First-principles data

Q: What does DFT-PBE give for Se (Pm-3m) (+3.6% biaxial strain in the (001) plane) (remark: doubtful)?
A: The mean Fermi velocity is 14.07 10⁵ m/s and the energy relative to the unstrained cell is 25.04 meV/atom.

Task: estimate the DFT-PBEsol result for Sn₃Ag (Pm3̄m) (+1.5% shear strain between [001] and [110]).
Answer: mean Fermi velocity 8.279 10⁵ m/s

Q: What does AM05 give for Cu₃Ni (Pmmm)?
A: The mean Fermi velocity is 4.827 10⁵ m/s.

Task: estimate the DFT (LDA) result for MnS (manganese(II) sulfide) (P6₃/mmc) (at 10 GPa).
Answer: mean Fermi velocity 2.812 10⁵ m/s and largest spin moment on one atom 3.128 μB
When MnS (α, Fm-3m) at ambient pressure is measured, the ordered moment is 5 μB (for Mn, 4.2 K).

Task: estimate the DFT-PBE result for Heusler Co2FeGe (Fm-3m).
Answer: mean Fermi velocity 2.881 10⁵ m/s, largest spin moment on one atom 2.859 μB, Drude plasma energy (mean over directions) 5.738 eV and resistivity times mean free path, ρλ (mean over directions) 9.931 10⁻¹⁶ Ω m²

Q: What does WC give for simple cubic Bi (Pm-3m) (remark: doubtful)?
A: The mean Fermi velocity is 16.48 10⁵ m/s.

Task: estimate the DFT-PBE result for SnEuN₂ (P3m1).
Answer: mean Fermi velocity 0.856 10⁵ m/s and largest spin moment on one atom 6.341 μB

Task: estimate the WC result for L12 In₃Sc (remark: doubtful).
Answer: mean Fermi velocity 5.763 10⁵ m/s

Task: estimate the DFT-PBEsol result for CdSnS2 (P4mm).
Answer: mean Fermi velocity 3.970 10⁵ m/s

Q: What does WC give for TaNbAsP (Imm2) (remark: doubtful)?
A: The mean Fermi velocity is 3.150 10⁵ m/s.

Q: What does DFT-r2SCAN give for D022 vanadium trialuminide (I4/mmm)?
A: The mean Fermi velocity is 2.252 10⁵ m/s.

Q: What does DFT-PBE give for SnGaCo₂ (P4/mmm) (at 9 GPa)?
A: The mean Fermi velocity is 4.768 10⁵ m/s and the largest spin moment on one atom is 0.683 μB.

Q: What does LDA (VWN) give for Pt (Im-3m)?
A: The mean Fermi velocity is 6.584 10⁵ m/s.

Q: What does DFT-PBE give for rock-salt germanium carbide?
A: The mean Fermi velocity is 6.913 10⁵ m/s and the energy relative to the Cm structure is 492.0 meV/atom.

Task: estimate the DFT-PBEsol result for BiAuIn₂ (F4̄3m) (on the lattice of Li2AuBi) (remark: doubtful).
Answer: mean Fermi velocity 8.075 10⁵ m/s

Q: What does DFT (LDA) give for AuGaSe2 (P3m1) (at 3 GPa) (remark: doubtful)?
A: The mean Fermi velocity is 2.913 10⁵ m/s.